Crystal	Symmetry	Case	Method	Remark	Surface energy [J/m²]	experimental value
La₂AlSi	P2₁/m	(110)-oriented surface, film 10.0 angstroms in thickness	AM05	doubtful: it includes the strain energy of another functional's geometry	1.25	-
PoGa2Se4	I4/m	(100) surface, 7.5 Å film	DFT (PBEsol)	-	0.27	-
In₃SbTe₂	Immm	(100)-oriented surface, film 8.6 angstroms in thickness	MACE-MPA-0 (machine-learned potential)	-	0.21	-
In₃Al₂P₂As₃	Imm2	(100)-oriented surface, film 4.1 angstroms in thickness	HSE06 hybrid DFT	-	0.55	-
Y₂Te₃	Fddd	(100)-oriented surface, film 8.6 angstroms in thickness	DFT (PBEsol)	-	0.73	-
HfZrSn	P6̄2m	(101̄0)-oriented surface, film 13.3 angstroms in thickness	PET-OMat-S (machine-learned potential)	-	1.65	-
MnPdTe₄	C2/m	(010)-oriented surface, film 8.0 angstroms in thickness	DFT (PBEsol)	-	0.70	-
CsO₄Br	I4₁/amd	(001)-oriented surface, film 11.1 angstroms in thickness	HSE12s	doubtful: it includes the strain energy of another functional's geometry	0.08	-
HgIn₄As₄Se	R3m	(112̄0)-oriented surface, film 8.6 angstroms in thickness	HSE06 hybrid DFT	doubtful: it includes the strain energy of another functional's geometry	0.44	-
CaTl₂Br₄	C2/m	(100)-oriented surface, film 18.3 angstroms in thickness	HISS	doubtful: it includes the strain energy of another functional's geometry	0.07	-
Pt2PdGe4	R-3m	(11-20) surface, 6.0 Å film	HSE06 hybrid DFT	doubtful: it includes the strain energy of another functional's geometry	0.94	-
U2Ir2Sn	P4/mbm	(100) surface, 11.4 Å film	DFT-LDA	doubtful: it includes the strain energy of another functional's geometry	2.07	-
Mg₂ZnTe₃	Cc	(010)-oriented surface, film 13.4 angstroms in thickness	rev-vdW-DF2	doubtful: it includes the strain energy of another functional's geometry	0.41	-
Sc₄AsTe₄	C2/m	(010)-oriented surface, film 6.0 angstroms in thickness	PET-OMat-S (machine-learned potential)	-	0.73	-
TiNbMoCo	Imm2	(100)-oriented surface, film 11.1 angstroms in thickness	HSE06 hybrid DFT	doubtful: it includes the strain energy of another functional's geometry	2.67	-
GaInAs₂	Pmc2₁	(110)-oriented surface, film 10.7 angstroms in thickness	optB88-vdW	doubtful: it includes the strain energy of another functional's geometry	0.55	-
BaPd₄Ge₄	I4/m	(001)-oriented surface, film 9.5 angstroms in thickness	SCAN+rVV10	doubtful: it includes the strain energy of another functional's geometry	0.95	-
zinc-blende BP	F-43m	(110) surface, 9.6 Å film	r2SCAN meta-GGA	-	2.10	-
B1 TaC	-	(001)-oriented surface, film 11.1 angstroms in thickness	DFT (PBEsol)	-	1.86	TaC (phase not stated): mean surface energy = 1.29 J/m² (1373 K)
RbLi₂YCl₆	R3̄	(112̄0)-oriented surface, film 13.0 angstroms in thickness	rev-vdW-DF2	doubtful: it includes the strain energy of another functional's geometry	0.31	-
ZnO2	Pa-3	(001) surface, 7.3 Å film	HSE06 hybrid DFT	-	0.65	-
Mg₂ScSn₃	Cmmm	(100)-oriented surface, film 6.7 angstroms in thickness	r2SCAN meta-GGA	-	0.69	-
Zr₂Co₂Cu	P4/mbm	(100)-oriented surface, film 13.2 angstroms in thickness	vdW-DF2	doubtful: it includes the strain energy of another functional's geometry	1.61	-
NaHF₂	Pnnm	(001)-oriented surface, film 10.3 angstroms in thickness	DFT (PBEsol)	-	0.29	-
VW	Imma	(001)-oriented surface, film 17.4 angstroms in thickness	mBEEF	doubtful: it includes the strain energy of another functional's geometry	3.06	-
Y₂SSe₂	Immm	(010)-oriented surface, film 8.4 angstroms in thickness	mBEEF	doubtful: it includes the strain energy of another functional's geometry	0.42	-
InAlAsSb	Pmn2₁	(110)-oriented surface, film 15.0 angstroms in thickness	SCAN+rVV10	doubtful: it includes the strain energy of another functional's geometry	0.62	-
ZrTiSi₂	Pmn2₁	(100)-oriented surface, film 3.7 angstroms in thickness	DFT (PBEsol)	-	2.13	-
RbHS	P2₁/m	(010)-oriented surface, film 10.1 angstroms in thickness	HSE12s	doubtful: it includes the strain energy of another functional's geometry	0.19	-
Pu₃Ga	Pm3̄m	(111)-oriented surface, film 5.1 angstroms in thickness	DFT-LDA	not the ground state	1.42	-
Y₂FeC₂	C2/m	(001)-oriented surface, film 16.9 angstroms in thickness	HSE06 hybrid DFT	doubtful: it includes the strain energy of another functional's geometry	1.90	-
Fe5Al2	R-3m	(0001) surface, 11.6 Å film	HSE06 hybrid DFT	doubtful: it includes the strain energy of another functional's geometry	2.22	-